Simulation summary

We ran r²SCAN+SOC on a Si_C center (site 2 of 2) in rhombohedral TiMoC2 (space group No. 160) (12.5% Si) and found that its mean density of states in a window of roughly ±0.4 eV centred on EF is 0.161 states/eV per atom.
We ran BEEF-vdW on tetragonal Ir3Si (space group No. 140) and found that its mean density of states in a window of roughly ±0.4 eV centred on EF is 0.638 states/eV per atom.
We ran r²SCAN+SOC on a neutral V_Se center (site 1 of 2) in tetragonal Y4ZnSe3 (space group No. 139) (32-atom cell) and found that its mean density of states in a window of roughly ±0.4 eV centred on EF is 0.499 states/eV per atom.
When a neutral V_N center (next to 6 Hf) in monoclinic Hf6TiC5N2 (space group No. 8) (42-atom cell) is calculated with r²SCAN+SOC, the mean density of states in a window of roughly ±0.4 eV centred on EF is 0.188 states/eV per atom.
We ran r²SCAN+SOC on hexagonal ordered Ta0.5Nb0.5C (space group No. 187) (remark: doubtful: the k-mesh, or the interpolation on it, may be too coarse) and found that its mean density of states in a window of roughly ±0.4 eV centred on EF is 0.367 states/eV per atom.
When hexagonal V3InC2 (space group No. 194) is calculated with r²SCAN+SOC, the mean density of states in a window of roughly ±0.4 eV centred on EF is 0.610 states/eV per atom.
When a Pd_Ni center in cubic HfCoNiIn (space group No. 216) (1 in 8) is calculated with r²SCAN, the mean density of states in a window of roughly ±0.4 eV centred on EF is 0.309 states/eV per atom, the spin polarization ratio near the Fermi energy is 17.85 %, the total spin moment ms of the cell is 15.33 μ_B and the largest atomic spin magnetic moment is 1.593 μ_B.
We ran MS-B86bl on Sc4SiTe3 (space group P2/c) and found that its mean density of states in a window of roughly ±0.4 eV centred on EF is 0.433 states/eV per atom.